DFT results

Crystal & Space group & Theory & Result \\
\hline
Cs2AgTaS4 & Fddd & HSE06 & theoretical band gap 3.50 eV \\
GaFe6Ge & Fm-3m & r²SCAN & density ρ 8.16 g/cm³; decomposition energy (negative if stable) -2 meV/atom; cohesion energy 4.44 eV/atom; density of states at the Fermi energy 0.43 per eV per atom \\
CoVO3 & P-1 & r²SCAN+U & volume 10.1 Å^3/atom \\
MgFeS2 & R-3m & r²SCAN & shear modulus G 52 GPa; Young's modulus E 131 GPa \\
WTa4GeC4 & P-6m2 & r²SCAN & E_f -0.44 eV/atom \\
CaSiN2 & I-42d & LDA & TD-DFT reflectivity R at λ = 58.4 nm 6.7 %; TD-DFT reflectivity R at λ = 30.4 nm 2.2 %; inverse absorption coefficient α⁻¹ at 58.4 nm from time-dependent density functional theory 12.3 nm; inverse absorption coefficient α⁻¹ at 30.4 nm from time-dependent density functional theory 17.4 nm \\
TaPbSrTlO6 & R3 & DD-r²SCANH with spin-orbit coupling & bandgap difference (lowest direct − fundamental, DD-r2SCANH) 0.29 eV \\
TiHg2LiF6 & C2 & r²SCAN+U & E_f -2.74 eV/atom \\
Au2O3 & Fdd2 & HSE06 & theoretical direct band gap 2.85 eV \\
VTiO4 & Cmmm & r²SCAN+U & E_f -2.85 eV/atom \\
AgKF2 & I41/amd & HSE06 & theoretical direct band gap 3.91 eV \\
RbICl4 & I4/mcm & HSE06 & theoretical direct band gap 3.33 eV \\